DFT results

formula; space group; system; method; remark; electric dipole moment of one repeat length of step (positive for work function change ΔΦ < 0) [D]
cobalt metal; P63/mmc; step running along the [0001] direction on the (10-10) facet, vicinal surface: (2-1-10), unreconstructed, step height: one layer, terrace width: 3.7 Å, terrace termination: short d12, edge termination: 2nd lowest PBEsol energy, min. CN: 5 (Co); r2SCAN+rVV10 on rescaled PBEsol geometries; such dipoles came out smaller than the few measured ones; 0.294